DFT results

calcium zinc phosphide Ca2ZnP2 (Cmc21, #36) | r2SCAN | ⟨V_Bader⟩(Ca) 14.1 Å³ | ⟨V_Bader⟩(Zn) 15.1 Å³ | ⟨V_Bader⟩(P) 33.3 Å³
CaAg3Al5 (Cmcm) | r2SCAN | ⟨V_Bader⟩(Ca) 15.9 Å³ | ⟨V_Bader⟩(Ag) 30.8 Å³ | ⟨V_Bader⟩(Al) 13.5 Å³